Calculated properties

According to HSE06, a vacancy–Sc defect pair (v_N–Sc_Al) in wurtzite aluminium nitride (space group P6_3mc, No. 186) (charge -1, spin 1, about Cs symmetry, nucleus: N with 4 Al at 1.87 to 1.93 Å, 3.56 Å from the atom with the most spin, mean of 4 alike) has a ¹⁴N principal hyperfine coupling constant (smallest in magnitude) of 10.1 MHz, a ¹⁴N A-tensor eigenvalue of intermediate magnitude of 10.2 MHz, a ¹⁴N hyperfine A-tensor eigenvalue with the largest absolute value of 13.7 MHz and a core-polarization contribution to the ¹⁴N isotropic hyperfine coupling constant of -0.94 MHz.